DFT results

With r2SCAN on HSE06 geometries, we obtain for C on Si's site next to N on Si's site in diamond cubic Si (Fd-3m) (charge 0, spin 1/2, about C3v symmetry, nucleus: N with 3 Si at 1.83 Å, part of the defect, 3.56 Å from the atom with the most spin) (remark: sensitive to the k-mesh) a quadrupolar coupling constant C<sub>Q</sub> for nitrogen-14 of -3.23 MHz and a net unpaired spin inside the atomic Voronoi polyhedron of 0.008 electrons.
Calculations on a TiN(210) slab (Fm-3m) (16.1 Å slab, relaxed in the 1×1 cell, cut between atomic planes 0.95 Å apart, with Ti and N outermost on both sides, for the Ti atom 1.79 Å below the outermost atom) with r2SCAN (remark: r2SCAN probably overstates the clean faces' magnetism) yield an atomic displacement along the outward surface normal from the bulk-truncated position of 0.11 angstrom, an in-plane displacement from the bulk position of 0.11 angstrom, a Bader effective charge Q of 1.83 e and a d<sub>min</sub>(Ti-N) of 2.012 angstrom.